According to B3LYP-D4/C-PCM, the second transition state in the aqueous cleavage of the Ga-P bond of GaCl2(H2O)-PH2 (a cluster model of GaP) by HF (3 further explicit waters, etchant at 1 mol/L, a path on which the metal first binds the new group; at this point: H transfer) has a Ga(central)–P(leaving) bond length of 2.352 Å and an imag. freq. (abs. value) of 964 cm^-1.

At the B3LYP-D4/C-PCM level, the intermediate in the aqueous oxidation of the Ga-P bond of GaCl2(H2O)-PH2 (a cluster model of GaP) by Br2 (3 further explicit waters, etchant at 1 mol/L, multistep oxidation; at this point: with the bond whole and no new group other than water on the metal after the oxidant has split) shows a Ga(central)–P(leaving) bond length of 2.659 Å.